First-principles data

Within DFT-PBEsol, CuS2 [Pa-3] is found to have an E_f of -0.2 eV/atom.
Within PET-MAD-S 1.6 (machine-learned potential), Ti4Ta2MoWSi8 [Amm2] is found to have an E_f of -0.3 eV/atom.
MoNiSi [F-43m] was studied in DFT-PBE, where its E_f equals 0.0 eV/atom.
Within DFT-PBE, MoAg [P21/m] (remark: doubtful: it includes the strain energy of another functional's geometry) is found to have an E_f of 0.4 eV/atom.
WMoSeTe3 [C2/m] was studied in rev-vdW-DF2, where its E_f equals -0.3 eV/atom.
Within PW91, HfO2 [P42/nmc] (remark: doubtful: it includes the strain energy of another functional's geometry) is found to have an E_f of -3.6 eV/atom. Experimentally, HfO2 (monoclinic, P21/c) has a formation enthalpy of -1144.7 kJ/mol (298 K).
Within PET-MAD-S 1.6 (machine-learned potential), La2Y2N3F3 [Pm] is found to have an E_f of -2.7 eV/atom.
Within DFT-r2SCAN, HfVTi2Si8 [Cm] is found to have an E_f of -0.5 eV/atom.